Calculated properties

Ga<sub>2</sub>Al<sub>2</sub>Bi<sub>3</sub>Sb (C2, No. 5) was studied in r2SCAN meta-GGA, where its mean atomic volume equals 31.4 Å3/atom.

Within r2SCAN+rVV10, molybdenum diphosphide (Cmc2<sub>1</sub>, No. 36) is found to have a mean density of states in a window of roughly ±0.2 eV centred on E<sub>F</sub> of 0.159 states/eV per atom.